Calculated properties

Compound; Case; Method; Remark; Stable charge state across the 4H-SiC band gap [e]
Si dangling bond (backed by three C) with Sb in place of the Si near the interface of nitrided SiO2 on the polar faces of 4H-SiC; interface 1 of nitrided SiO2 on Si-face 4H-SiC (0001), 0.7 Å into the 4H-SiC; DFT-r2SCAN; "one site in one model; shallow levels aren't counted"; 0.00